First-principles data

r²SCAN on r²SCAN+rVV10 geometries run on bare NiAl(110), intact adsorbed benzotriazole, coverage 1.08 per nm² finished: surface work function in the presence of the adsorbate = 3.15 eV
r²SCAN on r²SCAN+rVV10 geometries run on Ru(0001) with a quarter monolayer of atomic oxygen adsorbed at hcp hollows in a (2×2) arrangement, intact adsorbed EtCOOH, adsorption density 0.99 nm⁻² finished: surface work function in the presence of the adsorbate = 4.34 eV